DFT results

Formula, Symmetry, Method, Result
PaIn2TlSe4, #10, r²SCAN+rVV10, magnetic polarization J 0.041 T; spin polarization P at the Fermi energy 16 %
CsCO2N4, #2, r²SCAN, "electron density-of-states effective mass 23 m0; conduction band effective density of states Nc at 300 K 2.7e+21 cm⁻³; energy of the next conduction band above the lowest one 0.62 eV; effective mass of a hole (m*h) 20 m0; m*_DOS,h 13 m0; effective density of states in the valence band at 300 K 1.2e+21 cm⁻³"